* CH$_{3}$NCH* dissociation into CH$_{3}$N* and CH* on the Si/Ti-terminated Ti$_{5}$Si$_{3}$(0001) surface: optB88-vdW//rev-vdW-DF2 (remark: not checked against measurements; the program warned about an electronic state) reaction energy with each species adsorbed separately -1.12 eV
* thermal ALD of Mo on Mo(111) using MoO$_{2}$I$_{2}$ and H$_{2}$, doses: 10 Pa for 2 s then 100 Pa for 10 s, with 5 s purges: a mean-field microkinetic model on optB88-vdW//rev-vdW-DF2 (worse than guessing on published processes) (remark: this model missed its lab check; a real surface may go on oxidising; no growth of Mo, with solid MoO2 favoured; that may be false, as this functional puts deposition too far uphill) net growth per cycle of molybdenum at a deposition temperature of 100 °C 0.00 atoms/nm², net growth per cycle of molybdenum at a deposition temperature of 200 °C 0.00 atoms/nm²